r2SCAN+rVV10 gives K<sub>3</sub>YPu<sub>2</sub>S<sub>6</sub> (C2/m) an electron effective mass m<sub>e</sub>* along the b direction of 14 m₀. DFT-r2SCAN gives HfSn(PO<sub>4</sub>)<sub>2</sub> (C2/m) an electron effective mass m<sub>e</sub>* along the b direction of 1.2 m₀, an electron effective mass at 11° from the normal to the bc plane of 6.3 m₀ and an electron m* at 11° relative to the c axis of 9.4 m₀. DFT-r2SCAN gives K6AgF12 (R-3) an electron mass m* in the basal (ab) plane of 15 m₀ and an electron effective mass along c of 12 m₀. r2SCAN+rVV10 predicts that C<sub>18</sub>H<sub>10</sub>Cl<sub>4</sub>N<sub>2</sub> (P-1) has a m<sub>e</sub>* along a of 1.1 m₀ and an electron effective mass along c of 26 m₀. DFT-r2SCAN gives K<sub>2</sub>Ag<sub>4</sub>S<sub>3</sub> (C2/m) an electron effective mass m<sub>e</sub>* along the b direction of 0.24 m₀, an electron effective mass at 16° from [10−1] of 0.37 m₀ and an electron effective mass at 9° from [101] of 0.51 m₀. r2SCAN+rVV10 predicts that RbPbBiBr<sub>6</sub> (P-31c) has an electron mass m* in the basal (ab) plane of 0.58 m₀ and an electron effective mass along c of 1.6 m₀. r2SCAN+rVV10 predicts that BaLaCuSe<sub>3</sub> (Pnma) has an electron effective mass m<sub>e</sub>* along the b direction of 0.46 m₀, a m<sub>e</sub>* along a of 1.0 m₀ and an electron effective mass along c of 1.6 m₀. DFT-r2SCAN predicts that Na4IrSbO6 (No. 5) has an electron effective mass at 4° from the normal to the ab plane of 0.46 m₀ and an effective mass of electrons in the plane perpendicular to that direction of 0.53 m₀. r2SCAN+U gives CsNiGaF<sub>6</sub> (Imma) an electron effective mass m<sub>e</sub>* along the b direction of 0.99 m₀, an electron effective mass along c of 1.1 m₀ and a m<sub>e</sub>* along a of 1.4 m₀. r2SCAN+rVV10 gives BaTe (P6<sub>3</sub>/mmc) an electron mass m* in the basal (ab) plane of 0.65 m₀ and an electron effective mass along c of 0.37 m₀. r2SCAN+U gives MnTiMoO6 (P42nm) an electron mass m* in the basal (ab) plane of 1.7 m₀ and an electron effective mass along c of 0.84 m₀. DFT-r2SCAN predicts that PbCrO4 (P21/c) has an electron mass 4° off the a-axis of 0.51 m₀, an electron effective mass m<sub>e</sub>* along the b direction of 2.3 m₀ and an electron effective mass at 4° from the normal to the ab plane of 2.7 m₀. DFT-r2SCAN predicts that KCN<sub>7</sub> (P2<sub>1</sub>/c) has an electron effective mass m<sub>e</sub>* along the b direction of 2.9 m₀ and an electron m* at 2° relative to the c axis of 14 m₀. DFT-r2SCAN gives Na<sub>2</sub>GePoO<sub>6</sub> (P-31c) an electron mass m* in the basal (ab) plane of 0.43 m₀ and an electron effective mass along c of 0.96 m₀. r2SCAN+rVV10 predicts that Na<sub>3</sub>YSc<sub>2</sub>Te<sub>6</sub> (C2/m) has an electron effective mass m<sub>e</sub>* along the b direction of 0.52 m₀, an electron mass 3° off the a-axis of 0.54 m₀ and an electron effective mass at 3° from the normal to the ab plane of 0.93 m₀. r2SCAN+U+rVV10 predicts that VH<sub>2</sub>Cl<sub>6</sub> (C2) has an electron effective mass along c of 5.0 m₀.